DFT results

compound & space group & case & functional & remark & result \\
\hline
V$_3$TaC & #62 & chlorine interstitial defect & DFT-r2SCAN & with one C atom pushed out of its site, with the framework broken & interstitial chlorine binding energy -1.66 eV \\
W$_4$Gd$_2$O$_{15}$ & #14 & - & r2SCAN+rVV10 & - & atomic volume 16 Å³/atom \\